At the r²SCAN+rVV10 level, Pb(001) on YF3(111) (β-YF3 structure) (remark: this method failed a lab check: a work of adhesion's change between two substrates) shows a work of interfacial separation per unit area of 0.31 J/m^2, a W<sub>ad</sub> (capped at 2γ_metal) of 0.31 J/m^2 and a Young–Dupré contact angle of 109 deg. At the r²SCAN+rVV10 level, P42/mnm MnO2(110) on Pca21 PtGeSe(010) shows an interface separation energy of 1.38 J/m^2, a shortest film–substrate distance of 2.40 Å and a dipole-induced potential shift at the interface of 1.42 eV. At the r²SCAN+rVV10 level, Pm-3m TmMg(110) on Ia-3 Lu2O3(110) (remark: this method failed a lab check: work of separation) shows an interface separation energy of 2.17 J/m^2. According to r²SCAN+rVV10, C (0001) (P6<sub>3</sub>/mmc) grown on HfSe<sub>2</sub> (0001) (P-3m1) (remark: this method failed a lab check: work of separation) has an interface separation energy of 0.32 J/m^2.